First-principles data

crystal, case, functional, remark, height above the adsorbate-free surface's top heavy atom [Å]
(110) face of silicon whose topmost atoms each carry a single hydrogen atom, "O atom (in HO4Ru; bonded to Ru, and to Si of the surface; O-Ru 2.05 Å, O-surface Si 1.61 Å; one of 2 alike) of reacted RuO4 (split into HO3Ru (with H from the slab, on Si) and O (on Si)), coverage = 0.80/nm2", r2SCAN+rVV10, other products may be lower, 1.4
adsorbate-free β-Si3N4(0001), "Cl atom (bonded to Ta; Cl-Ta 2.22 Å) of intact adsorbed TaCl5, coverage = 0.67/nm2", r2SCAN+rVV10, "the surface is metastable, as it has a lower form; partly dissociated, with a bond stretched by over 18%", 1.8
hydroxylated α-Al2O3(0001) surface with 15.3 bridging OH groups per nm², "Al atom (in AlHO; bonded to O, and to 3 O of the surface) of the adsorbed product of the step (O)2AlMe* + H2O → (O)2Al(OH)* + CH4 (earlier: AlMe3 monomer binds at O-H and loses Me as CH4, then the grafted group loses Me as CH4 to another O-H), coverage = 0.73/nm2", r2SCAN+rVV10, the product may have lower forms, 0.6
clean NiAl(110) slab, "Cl atom (bonded to W, and to Al of the surface; Cl-W 2.72 Å, Cl-surface Al 2.27 Å) of intact adsorbed WOCl4, coverage = 1.08/nm2", r2SCAN+rVV10, "partly dissociated, with a bond stretched by over 18%", 2.4
Pd(111) (clean surface), "O atom (bonded to C; O-C 1.17 Å; one of 2 alike) of intact adsorbed Mo(CO)6, coverage = 0.95/nm2", r2SCAN+rVV10, "at best metastable, as a reacted form is lower", 2.7
bare Ge(100) p(2×2) surface with tilted dimers, "I atom (bonded to Hf, and to Ge of the surface; I-Hf 2.75 Å, I-surface Ge 2.90 Å) of intact adsorbed HfI4, coverage = 0.78/nm2", r2SCAN+rVV10, -, 2.1
"fluorinated ZnO(10-10) surface of wurtzite, 11.9 F per nm²", "Mo atom (bonded to 2 O and 2 Cl, and to O and F of the surface) of intact adsorbed MoO2Cl2, coverage = 0.75/nm2", r2SCAN+rVV10, "the surface is metastable, as it has a lower form; partly dissociated, with a bond stretched by over 18%; at best metastable, as a reacted form is lower; a bond of the surface opens", 0.1
"hydroxylated monoclinic HfO2(-111), with 2.3 terminal OH and 2.3 bridging OH per nm²", "F atom (in F3S; bonded to S; F-S 1.70 Å) of reacted SF4 (split into F3S (on O) and F (on Hf)), coverage 0.76 per nm²", r2SCAN+rVV10, other products may be lower, 2.3
amorphous InGaZnO4 surface at a coverage of 6.9 OH per nm², "N atom (bonded to 2 C and Hf; N-C 1.45 Å, N-Hf 2.08 Å) of intact adsorbed Hf(NEtMe)4, coverage = 0.43/nm2", r2SCAN+rVV10, "one small patch, and a learned potential made the glass; the surface is metastable, as it has a lower form; at best metastable, as a reacted form is lower", 3.2
"bare Si0.5Ge0.5(100), with buckled dimers (p(2×2))", "F atom (bonded to Si of the surface; F-surface Si 1.60 Å; one of 2 alike) of reacted ClF3 (split into Cl (on Ge) and 3 × F (on Si)), coverage 0.82 per nm²", r2SCAN+rVV10, one random arrangement of the alloy; other products may be lower, 1.0
OH-terminated α-cristobalite SiO2(101) bearing 4.9 single Si–OH groups per square nanometer, "C atom (in C5O5W; bonded to O and W; C-O 1.15 Å, C-W 1.96 Å) of the adsorbed product of the step W(CO)6 → W(CO)5* + CO, coverage = 0.61/nm2", r2SCAN+rVV10, the product may have lower forms, 3.8
"uncovered, distorted (100) face of TaN in its cubic phase", "Mo atom (in Cl4MoO; bonded to O and 4 Cl, and to N and 2 Ta of the surface) of reacted MoOCl4 (split into Cl4Mo (on N and Ta) and O (on Ta)), coverage = 0.65/nm2", r2SCAN+rVV10, "the thin slab distorts; the surface is metastable, as it has a lower form; other products may be lower", 1.5